First-principles data

Calculations on Nb3Mo3Pt2 (R32) with PBEsol (remark: doubtful) yield a DOS within ~0.4 eV of E_F of 1.116 states/eV per atom.
Calculations on NbCl3I (C2/m) with rVV10 yield a cell length a of 12.63 Å, a length of lattice vector b of 7.162 Å and a lattice parameter c of 8.127 Å.
Calculations on a neutral In-on-P antisite (site 3 of 4) in In6GaP4As3 (P1) (28-atom cell) with r2SCAN yield a mean radial shift ⟨Δr⟩ of the defect's first neighbours (negative if inward) of 0.193 Å and a greatest distance moved by any host atom of 0.321 Å.
With r2SCAN+SOC, we obtain for In substituting for Sn in Mg2CoSn (P63/mmc) (1 in 8) a DOS within ~0.4 eV of E_F of 0.665 states/eV per atom.
Calculations on zircon-type TmVO4 with PBEsol+SOC yield a maximum spin magnetic moment on a single atom of 1.682 μ_B and a magnitude of the largest atomic orbital magnetic moment of 2.836 μ_B.
With r2SCAN, we obtain for Au substituting for Rh in Nb3Rh (Pm-3n) (6.25% Au) a cell length a of 5.152 Å, an average of the 12 shortest interatomic distances from the doping site of 2.916 Å and a relative change in mean atomic volume of 0.240 %.
With HSE06, we obtain for ThTa2O7 (P-1) a theoretical largest energy gap near the Fermi level of 4.271 eV and a theoretical energy gap between occupied and unoccupied states of 4.271 eV.
Calculations on the (100) surface of NbNi2Al5 (I4/mmm) (7.9 Å film) with PBEsol yield a DOS within ~0.2 eV of E_F of 0.364 states/eV per atom.
Calculations on a neutral Ni vacancy in YbNi4Au (F-43m) (pure-element reservoirs, 24-atom supercell) with r2SCAN (remark: doubtful: it includes the strain energy of another functional's geometry) yield an energy of formation of 1.04 eV.
With r2SCAN+SOC, we obtain for Pt4Mg5Ga (C2/m) a DOS within ~0.4 eV of E_F of 0.396 states/eV per atom.
With LAK, we obtain for the (010) facet of PtPdTe2Se2 (Pc) (t_film = 19.6 Å) (remark: doubtful: it includes the strain energy of another functional's geometry) a surface energy of -0.06 J/m^2.
With LDA, we obtain for Cd replacing Al in Al2B5N7 (Cm) (substitution level 1/6) a net spin magnetization integrated over the cell of 0.999 μ_B and a maximum spin magnetic moment on a single atom of 0.231 μ_B.
With r2SCAN, we obtain for the (10-10) surface of HfNi3Ge2 (P63/mmc) (10.5 Å film) a work function Φ of 4.75 eV.
With r2SCAN+rVV10, we obtain for Bi substituting for Co in Co4B6O13 (I-43m) (1 in 8) (remark: not the ground state) a net spin magnetization integrated over the cell of 20 μ_B and a maximum spin magnetic moment on a single atom of 2.564 μ_B.
With TM, we obtain for a neutral Ga vacancy (site 4 of 5) in Ga7AlN6P2 (Pm) (32-atom host supercell) (remark: doubtful: the moment doesn't fit the electron count, so bands are partly filled on this k-mesh) a theoretical largest energy gap near the Fermi level of 0.301 eV and a theoretical energy gap between occupied and unoccupied states of 0.000 eV.
Calculations on Fe3GaSn2 (P6/mmm) with HSE06 (remark: doubtful) yield a maximum spin magnetic moment on a single atom of 2.830 μ_B.